compound, symmetry, functional, remark, result
rubidium sodium copper sulfide RbNa2CuS2, "I4/mmm, #139", optB88-vdW, doubtful, mh* (harmonic average over directions) 1.559 m₀
KLi2AsBr6, "R-3, #148", DFT-PBEsol, -, mh* (harmonic average over directions) 2.195 m₀; Voigt–Reuss–Hill shear modulus 7.53 GPa; Young's modulus E in the Hill approximation 19.05 GPa; elastic stiffness constant C11 33.38 GPa; elastic stiffness constant C12 9.88 GPa
MgPb2S2Se, "I4/mmm, #139", SCAN, -, mh* (harmonic average over directions) 0.399 m₀
RbAlBr5Cl, "P1, #1", DFT-r2SCAN, doubtful, mh* (harmonic average over directions) 6.029 m₀
HfAuIn intermetallic, "F-43m, #216", TASK, -, mh* (harmonic average over directions) 0.450 m₀
KNa4CuO2Se, P4/mmm, DFT-r2SCAN, doubtful, mh* (harmonic average over directions) 2.152 m₀
calcium cadmium oxide Ca2CdO3, "Immm, #71", SCAN+rVV10, doubtful, mh* (harmonic average over directions) 1.145 m₀
Ga5PAs4, Imm2, DFT-r2SCAN, -, mh* (harmonic average over directions) 0.175 m₀
Cu4Zn2SiGeSe5S3, "P1, #1", DFT (LDA), doubtful: the gap is so narrow that the bands may be inverted, mh* (harmonic average over directions) 0.215 m₀
magnesium silver gallium telluride MgAgGaTe3, "Cm, #8", HLE16, doubtful, mh* (harmonic average over directions) 0.856 m₀
Rb5KO2Te, P4/mmm, mBEEF, doubtful, mh* (harmonic average over directions) 1.602 m₀
BaIn2Te2Se2, "C2, #5", DFT-PBEsol, doubtful, mh* (harmonic average over directions) 0.798 m₀